Computed values

Crystal, Symmetry, Theory, Heat of formation [eV per atom]
ordered Cd0.75Hg0.25Te, "Cm, no. 8", PET-OMat-S (machine-learned potential), -0.38